Na<sub>2</sub>LiRhH<sub>6</sub> (space group P-3m1), neutral missing Li atom, 60-atom supercell by r2SCAN => calculated width of the largest electronic gap close to E<sub>F</sub> 3.216 eV, calculated HOMO-LUMO energy gap ΔE<sub>HL</sub> 0.000 eV
RhAuCu2 (space group P4/mmm) by r2SCAN-L => density of states within about 0.2 eV of the Fermi energy 1.020 states/eV per atom, mean Fermi velocity ⟨v<sub>F</sub>⟩ 2.973 10⁵ m/s
Au<sub>6</sub>AgIn<sub>3</sub> (space group P2<sub>1</sub>/m) by PET-OMAD-S (machine-learned potential) => G<sub>VRH</sub> 15.41 GPa, Hill-averaged Young's modulus 43.73 GPa, polycrystalline Poisson's ratio ν (Hill average) 0.419, speed of sound (longitudinal, polycrystalline) 2.809 km s⁻¹, polycrystalline shear wave velocity 1.051 km s⁻¹, θ<sub>D</sub> from elastic constants 132.1 K
MgAg2Sn (space group P4/mmm), neutral Sn-on-Ag antisite, 32-atom cell by TM => density of states within about 0.4 eV of the Fermi energy 0.321 states/eV per atom
CaRh3GaGe (space group P-6m2) by r2SCAN => lattice parameter a 5.646 Å, unit-cell parameter c 3.713 Å
WRh<sub>3</sub> (space group P6<sub>3</sub>/mmc), Zr atom occupying a W lattice site, 1 out of 6 by PBEsol => energy of substitution -1.71 eV
Pd<sub>2</sub>AsTe (space group P-6m2), (11-20) face, film thickness 7.9 Å by HSEsol => density of states within about 0.2 eV of the Fermi energy 0.375 states/eV per atom
NaLiMnS2 (space group P1), neutral Li-on-Na antisite, 30-atom cell by PBEsol+U => net μ<sub>spin</sub> per cell 0.000 μ_B, maximum atom-resolved spin moment 4.476 μ_B
CuRuBr<sub>6</sub> (space group C2/m), freestanding sheet, 1-layer slab by r2SCAN+D3(BJ) (remark: doubtful) => cleavage energy 0.25 J/m2
CaRu<sub>2</sub>O<sub>6</sub> (space group P-31m), (11-20) face, film thickness 5.2 Å by HSE06 => calculated lowest direct bandgap 0.727 eV
Ga<sub>3</sub>AlN<sub>4</sub> (space group R3m), neutral missing Ga atom (site 2 of 3), 32-atom supercell by DD-PBE0 => calculated width of the largest electronic gap close to E<sub>F</sub> 1.573 eV, calculated HOMO-LUMO energy gap ΔE<sub>HL</sub> 1.573 eV, net μ<sub>spin</sub> per cell 3 μ_B, maximum atom-resolved spin moment 0.674 μ_B [experiment: Al0.25Ga0.75N (alloy, amorphous): optical gap = 4.1 eV (film, from transmission cutoff near 300 nm, UV-visible transmission)]
SrRuIr<sub>2</sub>Ga<sub>4</sub> (space group R-3m), Na atom occupying a Sr lattice site, 1 out of 4 by HISS => density of states within about 0.4 eV of the Fermi energy 0.286 states/eV per atom
Sc<sub>6</sub>GeS<sub>5</sub> (space group C2/m) by HSE06 => calculated E<sub>g</sub> 0.00 eV
ScMoO<sub>2</sub> (space group R-3m) by CHGNet 0.3.0 (machine-learned potential) => G<sub>VRH</sub> 32.03 GPa, Hill-averaged Young's modulus 86.27 GPa, elastic stiffness constant C<sub>11</sub> 183.6 GPa, elastic stiffness constant C<sub>12</sub> 64.96 GPa, elastic stiffness constant C<sub>13</sub> 55.32 GPa, elastic stiffness constant C<sub>33</sub> 137.0 GPa
Sr<sub>5</sub>Cu<sub>3</sub> (space group Fmmm), Pd atom occupying a Cu lattice site (8-fold site), 1 out of 12 by PBEsol => energy of substitution -1.29 eV
KSnF<sub>3</sub> (space group R-3) by r2SCAN => effective mass of electrons 1.14 m_e
Mg<sub>3</sub>ScPt<sub>12</sub> (space group P4/mmm), neutral Mg antisite on the Pt site (site 3 of 5), 32-site supercell, all Δμ = 0 relative to the elemental phases by HSE06 (remark: doubtful: it includes the strain energy of another functional's geometry) => formation enthalpy -0.81 eV
HfZrPtSe<sub>6</sub> (space group P3m1), Br atom occupying a Se lattice site (site 6 of 6), 1 out of 24 by r2SCAN+rVV10 => lattice parameter a 3.746 Å, unit-cell parameter c 17.89 Å, ⟨d<sub>NN</sub>⟩ (dopant site, 3-fold coordination) 2.645 Å, volume change per atom 0.154 %
Au2HgO4 (space group I41/a) by PBEsol => atomic volume 13.1 A^3/atom
BaSr<sub>2</sub>CrF<sub>8</sub> (space group P-1), (110) face, film thickness 7.1 Å by r2SCAN => electron affinity (EA) 2.03 eV
SrCa3Mg (space group Pm-3m), Y substituting for Sr, 1 in 6 by r2SCAN => density of states within about 0.4 eV of the Fermi energy 1.002 states/eV per atom
Fe<sub>3</sub>Co<sub>2</sub>Pt<sub>4</sub> (space group C2/m), (100) face, film thickness 7.9 Å by BEEF-vdW => electron work function 4.67 eV
CdSnO<sub>2</sub> (space group P2<sub>1</sub>/m), (100) face, film thickness 11.9 Å by PET-OMAD-S (machine-learned potential) => surface energy σ 0.60 J/m2
orthorhombic CaHfO<sub>3</sub>, neutral Ca antisite on the Hf site, 40-atom supercell by PBEsol => net μ<sub>spin</sub> per cell 1.918 μ_B, maximum atom-resolved spin moment 0.209 μ_B
Mg3Y2CuAu (space group Amm2) by HISS+SOC => density of states within about 0.4 eV of the Fermi energy 0.440 states/eV per atom, mixing enthalpy with respect to Cmmm Mg<sub>3</sub>Y<sub>2</sub>Cu<sub>2</sub> and Cmmm Mg<sub>3</sub>Y<sub>2</sub>Au<sub>2</sub> -11.74 meV per atom
V9Ir (space group C2/m), (010) surface, 6.3 Å film by PBEsol => calculated E<sub>g</sub> 0.00 eV
In5PAs4 (space group I4/mmm), (100) surface, 4.0 Å film by r2SCAN => density of states within about 0.2 eV of the Fermi energy 0.275 states/eV per atom
IrSb<sub>2</sub> (space group P2<sub>1</sub>/c), (001) face, film thickness 6.1 Å by rMS-RPBEl (remark: doubtful: it includes the strain energy of another functional's geometry) => surface energy σ 0.85 J/m2
CdZn<sub>3</sub>S<sub>2</sub>Se<sub>2</sub> (space group Cm) by r2SCAN+D4 => harmonic average of the effective mass of holes over crystal directions 0.349 m_e
CaNiO<sub>3</sub> (space group R-3c), Y atom occupying a Ca lattice site, 1 out of 8 by PET-OMAD-S (machine-learned potential) => energy of substitution -3.62 eV
zinc-blende BP (space group F-43m), Bi atom occupying a P lattice site, 1 out of 27 by WC (remark: doubtful: it includes the strain energy of another functional's geometry) => energy of substitution 4.07 eV
Ruddlesden–Popper Sr<sub>3</sub>Ti<sub>2</sub>O<sub>7</sub> (space group I4/mmm), K atom occupying a Sr lattice site (12-fold site), 1 out of 6 by r2SCAN => lattice parameter a 3.919 Å, unit-cell parameter c 20.36 Å, ⟨d<sub>NN</sub>⟩ (dopant site, 12-fold coordination) 2.797 Å, volume change per atom 0.437 %